Computed values

compound & case & method & remark & result \\
\hline
silicon diffusion along the Σ=13 (510)[001] symmetric tilt boundary of body-centred cubic Mo & - & RPBE & the same calculation in r2SCAN missed its lab check & migration barrier of the pair of substitutional Si and a vacancy on Mo sites (along [001]) 1.81 eV; migration barrier of the pair of substitutional Si and a vacancy on Mo sites (along [1-50]) 3.34 eV; migration barrier of the Si interstitial or interstitialcy (along [001]) 2.31 eV \\
substitutional Ga on the As site near the interface of HfO2 on GaAs(110) & 5.2 Å into the GaAs from interface 1, the upper (110) face of GaAs against HfO2, at a site bonded to 4 Ga & TASK & one site in one model; one charge is only metastable; the same calculation in HSE06 missed its lab check & transition level above valence band of GaAs (+1/0) -0.10 eV \\